DFT results

Si(111):H with one H per top Si, etch step (*Si)GeH(OH)2 + HF(g) → *SiH + GeHF(OH)2(g) (HF breaking the last Ge-Si back bond), lateral cell area of 1.15 nm² by r2SCAN+rVV10 (remark: not checked against measurements) => adsorption energy before reaction (negative if bound) -0.57 eV, net reaction energy including product desorption, relative to the separated reactants -0.28 eV, energy of the adsorbed products relative to the separated reactants, before desorption -0.53 eV, energy to desorb the gaseous product 0.25 eV
α-cristobalite SiO2(101) surface with a single-silanol density of 4.9 nm⁻², reaction O-Hf(MeCp)2(OMe)* + H2S → O-Hf(MeCp)2(SH)* + MeOH (co-reactant's ligand exchange; following O-H* + Hf(MeCp)2Me(OMe) → O-Hf(MeCp)2(OMe)* + CH4; the grafted Hf is bonded to one O of the surface), 1.63 nm² slab cell by RPBE//r2SCAN+rVV10 (remark: not checked against measurements) => adsorption energy before reaction (negative if bound) 0.04 eV, overall reaction energy, from separated reactants to separated products -0.06 eV, energy of the separated products relative to the separated reactants, at the best site found -0.06 eV, E(adsorbed products) − E(separated reactants), before desorption -0.15 eV, desorption energy of the volatile product 0.08 eV